Simulation summary

According to PBE0-D3(BJ) on r²SCAN+rVV10 geometries, the reaction Ge-Ge + H2 → Ge-H + H-Ge of one molecule with one Ge-Ge bond in glassy GeSe (at one 2.5 Å bond picked for a low product, with the attacked Ge bonded to 3 Se and 1 Ge, and the leaving Ge to 4 Ge at angles of 82°, 107° and 112° to the bond) (remark: a learned potential made the glass) has a calculated Γ-point band gap of the cell before the molecule is introduced of 1.97 eV, a calculated zone-center band gap of the supercell with the intact molecule next to the reaction site of 1.98 eV, a calculated Γ-point band gap of the cell at the transition state of 1.97 eV and a calculated cell bandgap at the Γ point after the reaction of 2.09 eV.
At the LAK on r²SCAN geometries level, a Zn atom (bonded to 4 O; 2.52 Å from the defect) at interstitial H (charge +1; as a hydroxyl; nearest metals Zn at 2.4 Å, Zn at 2.5 Å, In at 2.6 Å, In at 2.9 Å and Zn at 2.9 Å) in indium zinc oxide (amorphous, 1 In per 3 Zn) (remark: such values missed their lab check; a learned potential made the glass; includes a lasting rearrangement of the glass) shows a ⁶⁷Zn C_Q of -20.7 MHz.
At the HSE06+D3(BJ) level, an O dangling bond (backed by one Si) with added H near the interface of amorphous SiO2 on monolayer MoS2 (0.7 Å into the amorphous SiO2 from interface 2) (remark: one site in one model; includes a wider rearrangement of the stack; a lower structure may be missing; this method missed its lab check) shows an E_pass with H2 molecules, EF at midgap of monolayer MoS2, negative means exothermic of -2.52 eV.
According to r²SCAN+rVV10, a shorted capacitor of polar (Pca21) ZrO2 (001) between Mo(110) electrodes (8 cation planes thick, bcc Mo strained to fit the film, abrupt single-domain model, polarization counted from cubic fluorite, with 1 O removed for each outermost cation at its top interface, polarized away from the top interface, planes counted from the interface that the polarization points away from) (remark: not checked against measurements) has a Fermi-level density of states of cation layer 7 of 0.0068 per eV per cation and a Fermi-level density of states of cation layer 8 of 0.14 per eV per cation.
According to LAK on r²SCAN geometries, a Zn atom (bonded to 4 O; 2.33 Å from the defect) at interstitial H (charge -1; as a hydroxyl; nearest metals Zn at 2.1 Å, Zn at 2.3 Å, Zn at 2.4 Å, In at 2.5 Å and In at 2.7 Å) in amorphous In-Ga-Zn oxide (In:Ga:Zn = 2:1:3) (remark: such values missed their lab check; a learned potential made the glass; the structure isn't a minimum in HSE06; metals trap two of the electrons, and in HSE06 such forms are almost never as stable as charge +1; includes a lasting rearrangement of the glass) has a ⁶⁷Zn C_Q of 28.5 MHz.
According to PBE0-D3(BJ) on r²SCAN+rVV10 geometries, the reaction Y-O + NH3 → Y-NH2 + H-O of one molecule with one Y-O bond in glassy Y2Si2O7 (one typical site with d(Y–O) = 2.37 Å, CN(attacked Y) = 7 O, CN(leaving O) = 1 Si + 2 Y, angles at O = 87° and 129° to this bond) (remark: a learned potential made the glass) has a calculated Γ-point band gap of the cell before the molecule is introduced of 6.63 eV and a calculated zone-center band gap of the supercell with the intact molecule next to the reaction site of 7.00 eV.
At the HSE06 hybrid DFT level, the boron–hafnium complex (BSi–HfSi) in α-quartz silica [P3221] (charge 0, spin 1/2, about C1 symmetry, nucleus: O with 1 B at 1.48 Å and 1 Hf at 2.03 Å, with the most spin) shows a ¹⁷O isotropic hyperfine coupling constant of -57.0 MHz, an anisotropic part b of the ¹⁷O hyperfine interaction (A∥ = a_iso + 2b) of -90.1 MHz, a nuclear quadrupole coupling constant of ¹⁷O of -9.27 MHz, an asymmetry of the EFG tensor of 0.58, a local spin population from Voronoi analysis of 0.572 electrons and a s-orbital spin population in the atom's PAW sphere of 0.011 electrons.
At the LAK on r²SCAN+rVV10 geometries level, 2H-MoS2 (P63/mmc) with a substitutional Te_S density of 7.7×10²⁰ cm⁻³ (2.08% of the S sublattice) (layered bulk, periodic dopants (q = 0), undoped r2SCAN+rVV10 cell, w/o SOC) (remark: not checked against measurements) shows a valence-band shift ΔEv relative to the undoped crystal, aligned at the host cores of 0.009 eV, a band-unfolding weight of the VBM state of 99 %, an atom-projected weight of Te at the valence band edge EV of 0.7 %, a ΔE_CBM (doped minus undoped, host cores aligned) of -0.023 eV, a conduction-band-edge spectral weight after doping of 97 % and a fraction of the conduction band edge state on tellurium of 2.0 %.